At the r²SCAN level, Sc8Ag2Al in C2/m shows a distance between the nearest scandium and silver atoms of 2.82 angstrom and a distance between the nearest scandium and aluminum atoms of 2.92 angstrom.
At the r2SCAN+rVV10 level, Nd3AgSiSe7 in No. 173 shows a distance between the nearest silicon and selenium atoms of 2.25 angstrom, a distance between the nearest silver and selenium atoms of 2.54 angstrom and a distance between the nearest neodymium and selenium atoms of 2.98 angstrom.
According to r2SCAN+rVV10, K3AgPu2S6 in No. 12 has a distance between the nearest plutonium and sulfur atoms of 2.70 angstrom, a distance between the nearest silver and sulfur atoms of 2.82 angstrom and a distance between the nearest potassium and sulfur atoms of 3.09 angstrom.
At the r²SCAN level, MnAu14Al in No. 123 shows a distance between the nearest gold and aluminum atoms of 2.85 angstrom, a shortest Au–Au distance of 2.85 angstrom and a distance between the nearest manganese and gold atoms of 2.86 angstrom.
According to r2SCAN+rVV10, BeIn2Se4 in No. 121 has a distance between the nearest beryllium and selenium atoms of 2.25 angstrom and a distance between the nearest indium and selenium atoms of 2.59 angstrom.
At the r²SCAN level, Ti11Co4Pt9 in P2/m shows a distance between the nearest titanium and cobalt atoms of 2.39 angstrom, a distance between the nearest titanium and platinum atoms of 2.65 angstrom and a distance between the nearest cobalt and platinum atoms of 2.69 angstrom.
According to r²SCAN, LaMg2GaN in No. 63 has a distance between the nearest magnesium and nitrogen atoms of 2.06 angstrom, a distance between the nearest magnesium and gallium atoms of 2.69 angstrom and a distance between the nearest lanthanum and nitrogen atoms of 2.73 angstrom.
At the r²SCAN level, Sr4CeHfO8 in No. 10 shows a distance between the nearest hafnium and oxygen atoms of 2.05 angstrom, a distance between the nearest cerium and oxygen atoms of 2.21 angstrom and a distance between the nearest strontium and oxygen atoms of 2.49 angstrom.
At the r2SCAN+rVV10 level, C4H6N14Ni in P-1 shows a distance between the nearest carbon and hydrogen atoms of 1.08 angstrom, a shortest N–N distance of 1.17 angstrom, a distance between the nearest carbon and nitrogen atoms of 1.32 angstrom and a distance between the nearest nickel and nitrogen atoms of 2.04 angstrom.
At the r2SCAN+rVV10 level, NaHg2I5 in No. 1 shows a distance between the nearest mercury and iodine atoms of 2.70 angstrom and a distance between the nearest sodium and iodine atoms of 3.06 angstrom.
At the r²SCAN level, Sr3Au2Zn3 in No. 63 shows a shortest Zn–Zn distance of 2.55 angstrom, a distance between the nearest gold and zinc atoms of 2.63 angstrom, a distance between the nearest strontium and zinc atoms of 3.26 angstrom and a distance between the nearest strontium and gold atoms of 3.27 angstrom.
At the r²SCAN level, CrU2N3 in No. 71 shows a distance between the nearest chromium and nitrogen atoms of 1.90 angstrom and a distance between the nearest uranium and nitrogen atoms of 2.29 angstrom.
According to r²SCAN, Eu3VO6 in No. 36 has a distance between the nearest vanadium and oxygen atoms of 1.73 angstrom and a distance between the nearest europium and oxygen atoms of 2.24 angstrom.
According to r²SCAN, SrAuZnGa2 in No. 119 has a shortest Ga–Ga distance of 2.58 angstrom, a distance between the nearest gold and gallium atoms of 2.60 angstrom, a distance between the nearest zinc and gallium atoms of 2.60 angstrom and a distance between the nearest strontium and gallium atoms of 3.39 angstrom.
At the r2SCAN+rVV10 level, FrCl in No. 221 shows a distance between the nearest francium and chlorine atoms of 3.61 angstrom.
At the r²SCAN level, AgScS2 in No. 12 shows a distance between the nearest silver and sulfur atoms of 2.42 angstrom and a distance between the nearest scandium and sulfur atoms of 2.56 angstrom.
At the r²SCAN level, Sr2Ga2F10·H2O in No. 64 shows a distance between the nearest oxygen and hydrogen atoms of 0.99 angstrom, a distance between the nearest hydrogen and fluorine atoms of 1.62 angstrom, a distance between the nearest gallium and fluorine atoms of 1.86 angstrom and a distance between the nearest strontium and fluorine atoms of 2.46 angstrom.
According to r2SCAN+rVV10, CsSbH2Br8 in P-1 has a distance between the nearest hydrogen and bromine atoms of 1.46 angstrom, a distance between the nearest antimony and bromine atoms of 2.57 angstrom and a distance between the nearest cesium and bromine atoms of 3.57 angstrom.
According to r²SCAN, CsUPuO6 in No. 74 has a distance between the nearest uranium and oxygen atoms of 2.06 angstrom, a distance between the nearest plutonium and oxygen atoms of 2.09 angstrom and a distance between the nearest cesium and oxygen atoms of 3.39 angstrom.
According to r²SCAN, Mg2InN in P63/mmc has a distance between the nearest magnesium and nitrogen atoms of 2.12 angstrom and a shortest In–In distance of 3.21 angstrom.
According to r²SCAN, Nb14RhZn in No. 65 has a distance between the nearest niobium and rhodium atoms of 2.76 angstrom, a shortest Nb–Nb distance of 2.78 angstrom and a distance between the nearest niobium and zinc atoms of 2.81 angstrom.
At the r²SCAN level, LaAu2As2 in No. 63 shows a distance between the nearest gold and arsenic atoms of 2.70 angstrom, a shortest As–As distance of 2.93 angstrom and a distance between the nearest lanthanum and arsenic atoms of 3.11 angstrom.
At the r²SCAN level, ZrIr3Al2 in P4/mmm shows a distance between the nearest iridium and aluminum atoms of 2.58 angstrom and a distance between the nearest zirconium and iridium atoms of 2.88 angstrom.
According to r²SCAN, SrAcTcN4 in P21/m has a distance between the nearest technetium and nitrogen atoms of 1.80 angstrom, a distance between the nearest actinium and nitrogen atoms of 2.60 angstrom and a distance between the nearest strontium and nitrogen atoms of 2.65 angstrom.
At the r²SCAN level, Sr2Pt4Ga3Sn in P-4m2 shows a distance between the nearest platinum and gallium atoms of 2.51 angstrom, a distance between the nearest platinum and tin atoms of 2.65 angstrom and a distance between the nearest strontium and platinum atoms of 3.32 angstrom.
According to r²SCAN, CaTaAs2 in No. 166 has a distance between the nearest tantalum and arsenic atoms of 2.65 angstrom and a distance between the nearest calcium and arsenic atoms of 2.90 angstrom.
According to r²SCAN, Ti2V11 in R-3m has a shortest V–V distance of 2.40 angstrom and a shortest Ti–Ti distance of 2.81 angstrom.
At the r2SCAN+rVV10 level, Ba3Pt4Bi4 in No. 71 shows a shortest Pt–Pt distance of 2.67 angstrom, a distance between the nearest platinum and bismuth atoms of 2.72 angstrom, a distance between the nearest barium and platinum atoms of 3.49 angstrom and a distance between the nearest barium and bismuth atoms of 3.56 angstrom.
According to r2SCAN+rVV10, BiCdO2I in No. 11 has a distance between the nearest bismuth and oxygen atoms of 2.14 angstrom, a distance between the nearest cadmium and oxygen atoms of 2.27 angstrom and a distance between the nearest cadmium and iodine atoms of 2.87 angstrom.
According to r2SCAN+rVV10, Rb2PmPuTe4 in No. 10 has a distance between the nearest promethium and tellurium atoms of 3.16 angstrom, a distance between the nearest plutonium and tellurium atoms of 3.16 angstrom and a distance between the nearest rubidium and tellurium atoms of 3.63 angstrom.
At the r2SCAN+rVV10 level, C8H4KNO2 in No. 14 shows a distance between the nearest carbon and hydrogen atoms of 1.08 angstrom, a distance between the nearest carbon and oxygen atoms of 1.24 angstrom, a distance between the nearest carbon and nitrogen atoms of 1.37 angstrom, a shortest C–C distance of 1.38 angstrom and a distance between the nearest potassium and oxygen atoms of 2.66 angstrom.
According to r2SCAN+U+rVV10, NaPbVCl6 in No. 149 has a distance between the nearest vanadium and chlorine atoms of 2.40 angstrom, a distance between the nearest sodium and chlorine atoms of 2.70 angstrom and a distance between the nearest lead and chlorine atoms of 2.89 angstrom.